DFT (PBEsol) run on Nb self-diffusion along the Σ5 (210)[001] symmetric tilt grain boundary in bcc Nb (remark: the same calculation in r2SCAN missed its lab check; may depend on the cell's width) finished: diffusion barrier of the Nb self-interstitial along [12̄0] = 1.73 eV